NbCo5 (C2/c, no. 15), point defect Ni_Co (next to 10 Co and 2 Nb), substitution level 1/30 | PBEsol | energy of substitution -0.1 eV
Mg2Ni3In3 (P63/mcm, no. 193), point defect Si_In, substitution level 1/12 | r²SCAN+SOC | energy of substitution -0.4 eV
ferroelectric LiNbO3 (R3c, no. 161), point defect Br_O, substitution level 1/24 | PBEsol | energy of substitution 4.6 eV
NiWO4 (P2/c, no. 13), point defect Li_Ni, substitution level 1/4 | optPBE-vdW (remark: not the ground state; doubtful: it includes the strain energy of another functional's geometry) | energy of substitution -2.0 eV
Fe11Si5 (Pm-3m, no. 221), point defect Ni_Fe (next to 3 Fe and 5 Si), substitution level 1/22 | PBEsol | energy of substitution 0.0 eV
Zn7Se2Te5 (Cm, no. 8), point defect Sb_Te (site 1 of 5), substitution level 1/15 | LDA (remark: doubtful: it includes the strain energy of another functional's geometry) | energy of substitution 1.4 eV
TiCoSi (P-62m, no. 189), point defect Ag_Ti, substitution level 1/9 | HSE06 | energy of substitution 3.0 eV
CdAs2 (I4122, no. 98), point defect Ru_Cd, substitution level 1/8 | AM05 (remark: doubtful: it includes the strain energy of another functional's geometry) | energy of substitution 2.4 eV
chalcopyrite CdSiAs2, point defect Bi_Cd, substitution level 1/8 | LAK (remark: doubtful: it includes the strain energy of another functional's geometry) | energy of substitution 2.5 eV
HfSnSSe3 (P2/m, no. 10), point defect Ga_Sn (next to 2 S and 4 Se), substitution level 1/4 | HSE06+D3(BJ) (remark: doubtful: it includes the strain energy of another functional's geometry) | energy of substitution 0.6 eV
Al8C3N4 (R-3m, no. 166), point defect Si_C (6-fold site), substitution level 1/9 | optPBE-vdW (remark: doubtful: it includes the strain energy of another functional's geometry) | energy of substitution 3.0 eV
SrAg3Ga2 (P6/mmm), Pb substituting for Ga, 1 in 12 | r²SCAN | energy of substitution 0.6 eV
Y2PtCu4Ga3 (P-4m2, no. 115), point defect Zr_Y, substitution level 1/8 | vdW-DF2 (remark: doubtful: it includes the strain energy of another functional's geometry) | energy of substitution 1.2 eV
TaCo2 (Fd-3m, no. 227), point defect Cr_Co, substitution level 1/16 | TM (remark: doubtful: it includes the strain energy of another functional's geometry) | energy of substitution 0.2 eV
TiTa6W (Pm-3, no. 200), point defect Zr_W, substitution level 1/4 | N12 (remark: doubtful: it includes the strain energy of another functional's geometry) | energy of substitution 0.6 eV
Mg3ZnO4 (P-43m, no. 215), point defect Cu_Zn, substitution level 1/4 | revTPSS (remark: doubtful: it includes the strain energy of another functional's geometry) | energy of substitution 2.8 eV